Simulation summary

Formula	Symmetry	System	Theory	Remark	Local moment on the Re atom (charge +3, in its PAW sphere) [μB]	Local moment on the Re atom (charge +2, in its PAW sphere) [μB]	Local moment on the Re atom (charge +1, in its PAW sphere) [μB]	Local moment on the Re atom (charge -1, in its PAW sphere) [μB]
InAl7N8	Cm, #8	rhenium-on-aluminum substitution (Re_{Al}), alloy with ordered site occupancy, 4b crystallographic site with 4 adjacent nitrogen atoms, 1.90 Å away on average	r2SCAN	the spin is unsure	0.73	1.49	0.84	3.37